Relaxed structures from a DFT study of a free-standing (011) film of 8 cation layers cut from monoclinic (P21/c) Hf0.5Zr0.5O2; Hf and Zr in alternate planes, with 5 H2O taken up on each face per 38 Å² cell

They can include metastable forms, forms that only their symmetry keeps from distorting, and reference structures, such as a clean host or a free molecule. Many lattices were held, and may come from another functional. Learned potentials proposed many of the starting structures, and made any amorphous part.

A film (20 H, 8 Hf, 42 O and 8 Zr atoms), relaxed in r2SCAN+rVV10:
78
Lattice="5.1073 0 0 0.8419 7.3607 0 0 0 35.6" pbc="T T F"
H 1.737 2.617 7.006
O 1.87 2.921 7.906
O 4.001 0.069 8.459
H 1.735 2.117 8.517
H 4.981 6.473 8.478
H 3.05 0.232 8.649
H 1.162 4.251 8.721
H 3.207 3.766 8.921
H 0.723 0.573 9.205
O 0.879 4.892 9.417
O 1.561 0.942 9.524
H 5.01 4.655 9.574
O 3.545 4.137 9.752
H 3.908 0.063 10.251
H 4.99 2.981 10.579
O 3.572 0.167 11.157
O 0.581 2.907 11.257
Zr 2.223 4.491 11.34
Hf 1.739 1.009 11.638
O 1.665 6.452 11.594
O 2.902 2.645 12.182
O 3.939 4.965 12.325
Zr 5.143 6.531 12.916
O 0.233 1.168 13.179
Hf 4.617 3.152 13.255
O 1.096 4.586 13.342
O 2.589 0.222 13.458
O 3.452 3.676 14.794
Zr 1.387 0.701 15.04
O 5.765 6.568 14.961
O 0.688 2.741 15.15
Hf 1.759 4.678 15.373
O 2.99 6.227 15.877
O 3.074 1.247 16.078
Zr 4.25 2.815 16.635
O 5.316 4.78 16.857
Hf 4.668 6.798 16.918
O 0.285 0.906 17.038
O 2.535 3.83 17.178
O 3.465 7.272 18.477
O 4.899 2.852 18.674
Zr 1.362 4.323 18.766
O 5.816 6.365 18.824
Hf 0.932 0.949 19.053
O 2.146 2.487 19.562
O 3.035 4.87 19.836
Zr 4.263 6.446 20.31
O 4.496 1.037 20.522
Hf 3.797 3.049 20.645
O 5.36 4.538 20.746
O 1.736 0.119 20.867
O 2.528 3.422 22.199
Zr 0.575 0.594 22.438
O 4.922 6.53 22.368
O 4.943 2.6 22.495
Hf 0.884 4.57 22.761
O 2.133 6.095 23.262
O 2.209 1.067 23.641
Zr 3.439 2.728 24.039
O 4.355 4.643 24.049
Hf 3.828 6.598 24.325
O 4.586 0.826 24.415
O 1.607 3.655 24.569
H 5.19 0.965 25.179
H 1.483 4.161 25.376
H 1.055 6.282 26.033
O 2.548 6.386 25.963
O 5.144 6.29 26.112
O 3.485 2.642 26.16
H 1.737 2.019 26.534
H 4.231 2.123 26.507
H 1.259 0.581 26.704
O 0.928 1.502 26.728
H 2.896 5.91 26.738
H 4.853 5.631 26.779
H 3.622 3.817 27.103
O 3.769 4.652 27.681
H 3.838 4.367 28.594

A film (20 H, 8 Hf, 42 O and 8 Zr atoms), relaxed in r2SCAN+rVV10:
78
Lattice="5.1073 0 0 0.8419 7.3607 0 0 0 35.7" pbc="T T F"
H 1.712 2.596 7.01
O 1.854 2.899 7.909
O 3.991 0.046 8.473
H 1.72 2.095 8.52
H 4.972 6.449 8.493
H 3.039 0.209 8.66
H 1.148 4.227 8.728
H 3.193 3.739 8.927
H 0.712 0.55 9.214
O 0.865 4.868 9.424
O 1.55 0.922 9.532
H 4.996 4.629 9.582
O 3.531 4.106 9.76
H 3.897 0.05 10.26
H 4.978 2.958 10.588
O 3.563 0.155 11.167
O 0.569 2.885 11.265
Zr 2.21 4.47 11.347
Hf 1.726 0.987 11.647
O 1.652 6.432 11.594
O 2.885 2.625 12.201
O 3.932 4.945 12.32
Zr 5.132 6.512 12.922
O 0.219 1.148 13.188
Hf 4.606 3.137 13.261
O 1.086 4.573 13.349
O 2.569 0.186 13.465
O 3.449 3.684 14.802
Zr 1.375 0.687 15.048
O 5.752 6.551 14.969
O 0.678 2.73 15.149
Hf 1.745 4.665 15.381
O 2.966 6.217 15.913
O 3.078 1.234 16.056
Zr 4.24 2.808 16.638
O 5.301 4.772 16.868
Hf 4.66 6.794 16.924
O 0.278 0.906 17.042
O 2.505 3.787 17.182
O 3.476 7.317 18.485
O 4.887 2.848 18.68
Zr 1.351 4.326 18.773
O 5.811 6.371 18.823
Hf 0.923 0.953 19.057
O 2.115 2.497 19.621
O 3.059 4.875 19.78
Zr 4.259 6.456 20.317
O 4.482 1.052 20.537
Hf 3.796 3.073 20.647
O 5.361 4.56 20.757
O 1.694 0.073 20.861
O 2.563 3.54 22.207
Zr 0.562 0.617 22.428
O 4.916 6.539 22.373
O 4.948 2.628 22.502
Hf 0.871 4.609 22.791
O 2.107 6.144 23.323
O 2.272 1.11 23.51
Zr 3.427 2.767 24.026
O 4.348 4.685 24.097
Hf 3.802 6.648 24.345
O 4.576 0.851 24.464
O 1.617 3.674 24.552
H 0.179 0.761 25.126
H 1.256 3.707 25.46
O 2.475 6.921 25.899
H 1.023 6.474 26.086
O 3.564 2.771 26.168
O 5.133 6.264 26.181
H 3.053 3.532 26.47
H 5.122 5.386 26.592
H 2.779 7.326 26.732
H 4.974 3.16 26.834
O 0.716 3.588 27.145
H 2.911 1.758 27.29
H 1.169 2.909 27.672
O 2.317 1.319 27.962
H 2.89 1.064 28.69

A film (20 H, 8 Hf, 42 O and 8 Zr atoms), relaxed in r2SCAN+rVV10:
78
Lattice="5.1073 0 0 0.8419 7.3607 0 0 0 35.7" pbc="T T F"
H 1.715 2.596 7.007
O 1.854 2.901 7.905
O 4.001 0.05 8.471
H 1.724 2.098 8.518
H 4.984 6.454 8.495
H 3.048 0.212 8.655
H 1.148 4.231 8.725
H 3.192 3.742 8.925
H 0.716 0.557 9.211
O 0.865 4.871 9.422
O 1.555 0.926 9.53
H 4.996 4.632 9.58
O 3.53 4.108 9.758
H 3.902 0.055 10.26
H 4.98 2.96 10.586
O 3.565 0.159 11.166
O 0.571 2.887 11.264
Zr 2.212 4.473 11.346
Hf 1.728 0.99 11.645
O 1.654 6.435 11.593
O 2.887 2.628 12.2
O 3.934 4.947 12.319
Zr 5.134 6.515 12.921
O 0.221 1.151 13.187
Hf 4.608 3.139 13.261
O 1.088 4.575 13.348
O 2.57 0.188 13.464
O 3.451 3.687 14.802
Zr 1.377 0.69 15.047
O 5.754 6.553 14.969
O 0.68 2.733 15.149
Hf 1.747 4.667 15.38
O 2.968 6.219 15.913
O 3.08 1.237 16.054
Zr 4.242 2.811 16.637
O 5.303 4.775 16.867
Hf 4.662 6.797 16.923
O 0.281 0.909 17.041
O 2.507 3.789 17.181
O 3.478 7.321 18.484
O 4.888 2.85 18.679
Zr 1.352 4.329 18.773
O 5.812 6.373 18.822
Hf 0.924 0.955 19.056
O 2.116 2.5 19.621
O 3.06 4.878 19.779
Zr 4.26 6.458 20.316
O 4.484 1.054 20.536
Hf 3.797 3.075 20.646
O 5.362 4.563 20.756
O 1.695 0.075 20.86
O 2.564 3.544 22.205
Zr 0.563 0.621 22.427
O 4.917 6.542 22.372
O 4.949 2.631 22.5
Hf 0.872 4.613 22.791
O 2.108 6.148 23.324
O 2.274 1.114 23.507
Zr 3.428 2.77 24.024
O 4.348 4.689 24.097
Hf 3.803 6.652 24.344
O 4.577 0.856 24.463
O 1.617 3.676 24.55
H 0.18 0.766 25.125
H 1.256 3.711 25.458
O 2.476 6.929 25.897
H 1.023 6.481 26.085
O 3.563 2.775 26.167
O 5.134 6.269 26.18
H 3.052 3.538 26.466
H 5.125 5.391 26.591
H 2.778 7.334 26.731
H 4.969 3.169 26.826
O 0.711 3.599 27.136
H 2.905 1.765 27.292
H 1.163 2.923 27.668
O 2.31 1.329 27.965
H 2.882 1.074 28.693
